Calculated properties

| crystal | case | method | remark | initial-state O 1s binding-energy shift (relative to its element's mean in the defect-free film) [eV] | initial-state O 1s binding-energy shift (relative to the same atom without the defect) [eV] |
|---|---|---|---|---|---|
| Ga2O3 in the amorphous phase | O atom (bonded to 3 Ga; 2.92 Å from the defect) at interstitial H (charge -1; as a hydroxyl; nearest metals Ga at 2.4 Å, Ga at 2.6 Å, Ga at 2.8 Å, Ga at 2.8 Å and Ga at 2.9 Å) | r2SCAN | not checked against measurements; a learned potential made the glass; metals trap two of the electrons; without the cell's charged background, about 0.2 eV higher per unit of positive charge; with the core hole its sign may differ | -0.16 | 0.20 |